Computed values

crystal, symmetry, system, method, remark, E_form [eV]
MnTlSbI6, No. 149, "neutral H interstitial, pure-element reservoirs, 27-atom supercell", DFT-PBEsol, -, 0.91
TaRh2Ni, P4/mmm, "neutral Rh vacancy, 32-atom cell, from the pure elements", DFT-r2SCAN, -, 2.42
AlPdSrBa, No. 160, "neutral vacancy on the Pd sublattice, pure-element reservoirs, 28-atom supercell", DFT-HSE06, doubtful: it includes the strain energy of another functional's geometry, 2.42
β-PbLi, -, "neutral Pb on the Li site, supercell of 32 atoms, under lead-rich conditions", DFT-r2SCAN, -, 0.66
Al3Ir4Fe, No. 123, "neutral vacancy on the Al sublattice (site 2 of 3), pure-element reservoirs, 32-atom supercell", MACE-MPA-0 (machine-learned potential), -, 3.08
Sc5Sb4Se, No. 71, "neutral Se on the Sb site (site 1 of 2), pure-element reservoirs, 30-atom supercell", DFT-PBEsol, -, -1.32
TaSn3S2Se6, P3m1, "neutral Se-on-Sn antisite (site 3 of 3), 48-atom cell, from the pure elements", DFT (LDA), doubtful: it includes the strain energy of another functional's geometry, 1.74
Pd2P, No. 157, "neutral vacancy on the P sublattice (site 2 of 2), supercell of 27 atoms, under phosphorus-rich conditions", DFT-PBEsol, -, 0.23
Rb2NaRhBr6, P-3m1, "neutral Br vacancy, 30-atom cell, from the pure elements", DFT-PBEsol, -, 2.13
Si6Ge5Sn, P-4m2, "neutral H interstitial, 24-atom cell, from the pure elements", DFT-r2SCAN, -, 1.59
Na3LuCl6, R3, "neutral Na vacancy (site 3 of 3), 30-atom cell, from the pure elements", DFT-r2SCAN, -, 5.57
ZrO2, No. 12, "neutral vacancy on the Zr sublattice (site 1 of 2), supercell of 36 atoms, under oxygen-rich conditions", DFT-PBEsol, doubtful: two programs disagree under PBEsol, 7.68